DFT results

face-centered cubic actinium; DFT (r2SCAN); crystallographic density D_x: 8.15 g/cm3; atomization energy per atom: 3.52 eV atom⁻¹; D(E_F): 1.912 per eV per atom [experiment: Ac (fcc, Fm-3m): density 10060 kg/m³]
NbRe (Cmmm); DFT (PBEsol); crystallographic density D_x: 14.63 g/cm3; ΔE vs. competing phases: 122 meV/atom; D(E_F): 0.57 per eV per atom [experiment: Nb0.5Re0.5 (alloy, σ, P42/mnm): density 14.4 g/cm³]
CaSb2Te4 (R-3m); DFT (r2SCAN); crystallographic density D_x: 5.53 g/cm3; ΔE vs. competing phases: 36 meV/atom; atomization energy per atom: 2.93 eV atom⁻¹
K2Cu2ThS4 (C2/m); DFT (r2SCAN); crystallographic density D_x: 4.50 g/cm3; ΔE vs. competing phases: 1 meV/atom; atomization energy per atom: 4.45 eV atom⁻¹
HfSe2 (R-3m); r2SCAN+rVV10; crystallographic density D_x: 6.71 g/cm3; ΔE vs. competing phases: 29 meV/atom; atomization energy per atom: 5.55 eV atom⁻¹ [experiment: HfSe2 (P-3m1): density 7.46 g/cm³]
La2ZnSnO6 (P21/c); DFT (r2SCAN); crystallographic density D_x: 7.05 g/cm3; ΔE vs. competing phases: 19 meV/atom; atomization energy per atom: 5.74 eV atom⁻¹
Sr3B2S6 (C2/c); DFT (r2SCAN); crystallographic density D_x: 3.07 g/cm3; ΔE vs. competing phases: -19 meV/atom; atomization energy per atom: 4.83 eV atom⁻¹
β-calcium orthosilicate (P21/c); DFT (r2SCAN); crystallographic density D_x: 3.33 g/cm3; ΔE vs. competing phases: 14 meV/atom; atomization energy per atom: 6.20 eV atom⁻¹ [experiment: density 3.33 g/cm³ (β)]
Sr2FeAlO6 (P4/mmm); DFT (r2SCAN); crystallographic density D_x: 5.38 g/cm3; ΔE vs. competing phases: 19 meV/atom; atomization energy per atom: 5.49 eV atom⁻¹; D(E_F): 0.24 per eV per atom
KBiClF3 (Pbca); DFT (r2SCAN); crystallographic density D_x: 4.95 g/cm3; ΔE vs. competing phases: 26 meV/atom; atomization energy per atom: 3.65 eV atom⁻¹
trirutile LiFe2F6 (P42nm); r2SCAN+U; crystallographic density D_x: 3.82 g/cm3; ΔE vs. competing phases: -6 meV/atom
CsCl-type ScRu; DFT (r2SCAN); crystallographic density D_x: 7.45 g/cm3; ΔE vs. competing phases: -33 meV/atom; atomization energy per atom: 5.71 eV atom⁻¹; D(E_F): 0.77 per eV per atom [experiment: density 7.4 g/cm³ (B2)]
Sr2Cu2CoO2Se2 (I4/mmm); r2SCAN+rVV10; crystallographic density D_x: 6.23 g/cm3; ΔE vs. competing phases: 23 meV/atom; atomization energy per atom: 4.68 eV atom⁻¹
Si2Te (Cmcm); optB86b-vdW; crystallographic density D_x: 3.95 g/cm3; ΔE vs. competing phases: 45 meV/atom; D(E_F): 0.16 per eV per atom
Mn2Fe5Al (P4/mmm); DFT (r2SCAN); crystallographic density D_x: 7.09 g/cm3; ΔE vs. competing phases: 77 meV/atom; atomization energy per atom: 4.20 eV atom⁻¹; D(E_F): 0.45 per eV per atom
Bi7Ru16AsO48 (Cm); DFT (r2SCAN); crystallographic density D_x: 7.15 g/cm3; ΔE vs. competing phases: 67 meV/atom; atomization energy per atom: 4.70 eV atom⁻¹